Calculated properties

When cubic CoFe (Pm-3m, cubic) (under (112)[-1-11] shear, all other stress components relaxed) is calculated with DFT (PBEsol), the separation of the neighboring cobalt atoms pulled apart most when sheared to 0% strain is 2.802 Å, the separation of the neighboring cobalt atoms pulled apart most when sheared to 1.4% strain is 2.825 Å, the separation of the neighboring cobalt atoms pulled apart most when sheared to 3.5% strain is 2.861 Å, the separation of the neighboring cobalt atoms pulled apart most when sheared to 7% strain is 2.922 Å, the separation of the neighboring cobalt atoms pulled apart most when sheared to 10.5% strain is 2.983 Å and the separation of the neighboring cobalt atoms pulled apart most when sheared to 14% strain is 3.047 Å. We ran DFT (PBEsol) on Co (P63/mmc) (under a constant hydrostatic pressure of 8 GPa, in shear on (0001) along [1-100], other stresses relaxed, stress and strain counted from the hydrostatic state) and found that its separation of the neighboring cobalt atoms pulled apart most when sheared to 10.5% strain is 2.628 Å and its separation of the neighboring cobalt atoms pulled apart most when sheared to 14% strain is 2.768 Å.